Computed values

Task: estimate the PET-OMat-S (machine-learned potential) result for InTa2Se2S2 [#9] (Cc configuration, 71% heteroatomic pairs).
Answer: polycrystalline shear wave velocity 1.625 km/s and Debye temperature ΘD from the average sound velocity 184.4 K